Computed values

At the DFT-PBE level, MnCo2O4 [I41/amd] shows a net magnetic moment of 0.00 μB/atom. In the lab, MnCo2O4 (spinel, Fd-3m) shows a saturation moment per atom of 0.0057 μB.
According to DFT-PBE, FePb2O3 [Immm] has a net magnetic moment of 0.52 μB/atom.
According to DFT-PBE, Fe2RuPd2Ni3 [Pmm2] has a net magnetic moment of 1.17 μB/atom.
According to PBE+U, VCr2AlO6 [R3] (+2% biaxial strain in the (0001) plane) (remark: not the ground state) has a net magnetic moment of 0.80 μB/atom.
According to DFT-PBEsol, B2 CoFe has a net magnetic moment of 2.24 μB/atom. Experimentally, it has a saturation moment per atom of 2.5 μB (ordered CsCl type, 298 K, atomically ordered, approximate value).
According to DFT-HSE06, VS2 (vanadium disulfide) [Imma] has a net magnetic moment of 0.33 μB/atom.
At the DFT-PBEsol level, ZrRu2CaO6 [R32] (at a pressure of 10 GPa) shows a net magnetic moment of 0.17 μB/atom.
At the DFT-PBE level, Ni4Fe3 [C2/m] shows a net magnetic moment of 1.49 μB/atom.
According to DFT-PBEsol, AgMn2InTe4 [I-42m] has a net magnetic moment of 0.00 μB/atom.
According to DFT-r2SCAN, VTiBa2S6 [P-3m1] (ε_biax = -1% in the (0001) plane) has a net magnetic moment of 0.06 μB/atom.
At the DFT-HSE06 level, rock-salt iron mononitride (cell parameters taken from VN) shows a net magnetic moment of 2.28 μB/atom.
According to r²SCAN+rVV10, NbCr4N5 [Immm] (cell parameters taken from Ti4NbN5) has a net magnetic moment of 1.08 μB/atom.
According to DFT-PBE, NiMnBa2O6 [P4/mmm] has a net magnetic moment of 0.41 μB/atom.
According to PBE+U, Ta2Mn2SrO9 [Cmc2_1] has a net magnetic moment of 0.57 μB/atom.
At the DFT-PBE level, K2AuMnF6 [Fm-3m] (on the lattice of K2AgMnF6) shows a net magnetic moment of 0.40 μB/atom.
At the LAK level, L12 Ni3Fe [Pm-3m] (+3% biaxial strain in the (001) plane) shows a net magnetic moment of 1.40 μB/atom. Experimentally, unstrained Ni3Fe (Cu3Au type, Pm-3m) has a saturation moment per atom of 1.2 μB (0 K, ordered state).